DFT results

Compound & Space group & Functional & Average volume per atom [Å^3/atom] \\
\hline
monoclinic K$_{7}$Ag$_{5}$Sb$_{4}$O$_{16}$ & P2, #3 & r2SCAN & 15.4 \\